{"compound": "ScMnPt2", "space_group": "Fm-3m", "system": "elements: metals", "method": "r²SCAN", "minimum site-exchange energy of two unlike atoms [eV]": 0.23}
{"compound": "Rh2 Sn1", "space_group": "Pnma", "system": "elements: metals", "method": "GGA-PBEsol", "minimum site-exchange energy of two unlike atoms [eV]": 1.95}
{"compound": "Sc2SiTe", "space_group": "R-3m", "method": "r²SCAN", "minimum site-exchange energy of two unlike atoms [eV]": 0.72}
{"compound": "Lu1 Mn2 Si2", "space_group": "I4/mmm", "method": "r²SCAN", "minimum site-exchange energy of two unlike atoms [eV]": 2.54}
{"compound": "Fe5 Ni1", "space_group": "Cmmm", "method": "r2SCAN+rVV10", "minimum site-exchange energy of two unlike atoms [eV]": 0.02}
{"compound": "Al1 Fe3 Pt4", "space_group": "P4/mmm", "system": "elements: metals", "method": "r²SCAN", "minimum site-exchange energy of two unlike atoms [eV]": -0.35}
{"compound": "TbPd5Ge", "space_group": "P4/mmm", "system": "elements: metals", "method": "GGA-PBEsol", "minimum site-exchange energy of two unlike atoms [eV]": 2.99}
{"compound": "As3 Ca1 Fe5", "space_group": "P21/m", "method": "r²SCAN", "minimum site-exchange energy of two unlike atoms [eV]": 2.10}
{"compound": "Zr4As3", "space_group": "I-43d", "method": "r2SCAN+rVV10", "minimum site-exchange energy of two unlike atoms [eV]": 5.08}
{"compound": "Al2 C1 Te1", "space_group": "I-42d", "method": "r²SCAN", "minimum site-exchange energy of two unlike atoms [eV]": 5.72}
{"compound": "LaMnSb2", "space_group": "P4/nmm", "system": "elements: metals", "method": "r2SCAN+rVV10", "remark": "another defect is cheaper", "minimum site-exchange energy of two unlike atoms [eV]": 3.20}
{"compound": "LaCuZnP2", "space_group": "P3m1", "method": "r²SCAN", "minimum site-exchange energy of two unlike atoms [eV]": -0.01}
{"compound": "Be1 Cu2 Se4 Si1", "space_group": "I-4", "method": "r²SCAN", "minimum site-exchange energy of two unlike atoms [eV]": 0.50}
{"compound": "BaCu2SnSe4", "space_group": "Ama2", "method": "r²SCAN", "minimum site-exchange energy of two unlike atoms [eV]": 1.87}
{"compound": "Co2 Fe7", "space_group": "P-3m1", "method": "r²SCAN", "minimum site-exchange energy of two unlike atoms [eV]": -0.14}
{"compound": "Y3Zn8", "space_group": "Immm", "method": "r²SCAN", "remark": "another defect is cheaper", "minimum site-exchange energy of two unlike atoms [eV]": 2.38}
{"compound": "Cs3BAs2", "space_group": "C2/c", "method": "r²SCAN", "minimum site-exchange energy of two unlike atoms [eV]": 2.75}
{"compound": "Al4 Fe3 Mn2", "space_group": "I4/mmm", "system": "elements: metals", "method": "r²SCAN", "minimum site-exchange energy of two unlike atoms [eV]": 0.07}
{"compound": "monoclinic GaTe", "space_group": "C2/m", "method": "r2SCAN+rVV10", "minimum site-exchange energy of two unlike atoms [eV]": 2.76}
{"compound": "Ag2 As1 Cu1 S4", "space_group": "I-42m", "method": "HSE", "minimum site-exchange energy of two unlike atoms [eV]": -0.01}
{"compound": "Mn1 Ru2 Sn1", "space_group": "Fm-3m", "method": "r²SCAN", "minimum site-exchange energy of two unlike atoms [eV]": 1.11}
{"compound": "C5 Nb5 Zr1", "space_group": "C2/m", "system": "elements: metals", "method": "r²SCAN", "minimum site-exchange energy of two unlike atoms [eV]": 0.20}
{"compound": "Rb2AgNbSe4", "space_group": "Fddd", "method": "r2SCAN+rVV10", "remark": "another defect is cheaper", "minimum site-exchange energy of two unlike atoms [eV]": 2.13}
{"compound": "Hf8 Ru1 Te6", "space_group": "Pmmn", "method": "r²SCAN", "minimum site-exchange energy of two unlike atoms [eV]": 2.15}
{"compound": "Ba1 Ge1 Se4 Zn1", "space_group": "Ama2", "method": "r2SCAN+rVV10", "minimum site-exchange energy of two unlike atoms [eV]": 0.94}
{"compound": "Al2 Er1 Ge2", "space_group": "P-3m1", "method": "r²SCAN", "minimum site-exchange energy of two unlike atoms [eV]": 1.51}
{"compound": "K2 Mg3 P4 Sn1", "space_group": "C222", "method": "HSE", "minimum site-exchange energy of two unlike atoms [eV]": 0.27}
{"compound": "Cu1 In1 S5 Zn3", "space_group": "P1", "method": "r²SCAN", "minimum site-exchange energy of two unlike atoms [eV]": 0.07}
{"compound": "Ba1 Lu2 Se4", "space_group": "Pnma", "method": "r²SCAN", "minimum site-exchange energy of two unlike atoms [eV]": 2.62}
{"compound": "Li2 Mg1 S4 Sn1", "space_group": "Pmn21", "method": "r2SCAN+rVV10", "minimum site-exchange energy of two unlike atoms [eV]": 0.28}
{"compound": "Li2Mg3Si2", "space_group": "R3m", "method": "r2SCAN+rVV10", "minimum site-exchange energy of two unlike atoms [eV]": -0.21}
{"compound": "Cu2 Sn1 Te3", "space_group": "Imm2", "method": "r2SCAN+rVV10", "minimum site-exchange energy of two unlike atoms [eV]": 0.96}